DFT results

compound, symmetry, case, functional, result
Ag3Al5, Cm, +2% biaxial strain in the (001) plane, PET-MAD-S 1.6 (machine-learned potential), "energy relative to the unstrained cell 5.071 meV/atom; mean in-plane stress, positive in tension 2.445 GPa"
NaLiV2Se3S, C2/m, under biaxial strain of +1.5% in the (001) plane, MACE-MPA-0 (machine-learned potential), volume 19.0 Å³ per atom